Computed values

r2SCAN run on gallium(III) nitride in P6_3mc, ordered alloy with beryllium at a site fraction x = 1/8 on the gallium sublattice, wurtzite phase, neutral Ga7BeN8 cell with P3m1 symmetry, under uniaxial tensile stress in the [0001] direction finished: ΔV/V_0 at 1% tensile strain = 0.6 %, ΔV/V_0 at 2.5% tensile strain = 1.5 %, ΔV/V_0 at 5% tensile strain = 3.0 %, ΔV/V_0 at 7.5% tensile strain = 4.8 %, ΔV/V_0 at 8.8% tensile strain = 5.7 %, ΔV/V_0 at 9.4% tensile strain = 6.2 %